## IrF3 (iridium trifluoride) (No. 167), (10-10) surface plane, 7.1 Å thick
DFT-HSE06 results
remark: doubtful: it includes the strain energy of another functional's geometry
specific surface energy: 1.6 J m-2

## ZnCu2SiO4 (No. 12), (010) surface plane, 7.0 Å thick
r2SCAN+rVV10 results
ionisation energy: 4.9 eV

## LaI3 (lanthanum iodide) (No. 63), free-standing 2D crystal, 3-layer stack
rVV10 results
energy of cleavage: 0.3 J m-2

## Ga5InSe2S4 (No. 8)
rVV10 results
cell volume per atom: 24 Å3/atom

## MoTa2Si2C5 (No. 156)
DFT-r2SCAN results
unit-cell edge length a: 3.215 Å
lattice parameter c: 13.79 Å

## MgCrO4 (magnesium chromate) (No. 12), substitutional P impurity at the O site (site 3 of 5), sublattice concentration 1/32
r2SCAN+rVV10 results
remark: doubtful
computed largest gap near EF: 0.987 eV

## C15 ZrFe2 (Fd-3m), neutral Zr-on-Fe antisite, 24-atom cell, Fe-rich
DFT-PBEsol results
energy of formation: 2.3 eV

## Zr4ZnGaC2 (P-6m2)
DFT-PBEsol results
cell volume per atom: 17 Å3/atom

## In4Pd3Ir (No. 123), neutral Pd-on-In antisite (next to 6 In, 4 Ir and 4 Pd), supercell size: 32 atoms
r2SCAN+SOC results
density of electronic states g(E) within roughly 0.4 eV on either side of the Fermi level: 0.355 states/eV per atom

## TiZrAl4O10 (No. 38), neutral Al vacancy (site 1 of 2), 48-atom cell, chemical potentials of the pure elements
DFT-HSE06 results
energy of formation: 12.9 eV

## NiAuSnSb (P3m1), (11-20) surface, 6.2 Å film
PBEsol+DMFT results
largest long-lived d-shell local moment in the paramagnetic state: 0.079 μB
highest instantaneous on-site magnetic moment of the d electrons: 0.957 μB
quasi-particle mass in units of the bare band mass: 1.134

## In2AlP3 (Cm), (010) surface, 6.1 Å film
PBEsol+D3(BJ) results
EA: 4.9 eV

## WNb3 (No. 166)
PET-MAD-S 1.6 (machine-learned potential) results
K0: 140 GPa

## AgBa2SbO6 (No. 87), (100) surface plane, 8.4 Å thick
r2SCAN+D4 results
EA: 5.5 eV

## RuOsMg2O8 (No. 3)
vdW-DF2 results
net magnetization: 0.1 μB per atom

## TiBr2 (titanium dibromide) (No. 12)
HSE06+D3(BJ) results
remark: doubtful: the cells may be in different spin or electronic states, so their differences needn't come from the stated change
computed largest gap near EF: 0.678 eV

## Al2In2ScN5 (No. 8), neutral In-on-Al antisite (site 2 of 2), supercell size: 30 atoms
DFT-HSE06 results
computed largest gap near EF: 3.051 eV
computed energy gap between occupied and unoccupied states: 3.051 eV

## U2SiGeO8 (I-4), N substituting for O (next to 1 Ge), 12.5% N
DFT-PBEsol results
cell spin magnetic moment: 3 μB
largest local magnetic moment (spin contribution): 1.277 μB

## Pb2TeSe (Pmma)
DFT-PBEsol results
formation energy referenced to the Cmcm phases of PbTe and PbSe: 32.66 meV per atom

## Al4Au8CaSr3 (No. 44)
DFT-r2SCAN results
computed band gap: 0.0 eV

## CoNbTa (No. 69)
r2SCAN+rVV10 results
density of electronic states g(E) within roughly 0.2 eV on either side of the Fermi level: 0.834 states/eV per atom

## Rb3CrH6 (Fm-3m), neutral Rb vacancy (12-fold site), 40-atom cell
DFT (LDA) results
cell spin magnetic moment: 11 μB
largest local magnetic moment (spin contribution): 2.677 μB

## TaZrTiSe6 (No. 146), free-standing 2D crystal, 1L
vdW-DF-cx results
E_vac − EF: 5.1 eV

## tolbachite (CuCl2) (C2/m), sheet, 5 layers
rev-vdW-DF2 results
energy of cleavage: 0.2 J m-2